Simulation summary

Nb2Mo3 (space group I4/mmm) by HSE06 hybrid DFT → V/N 16.3 Å3/atom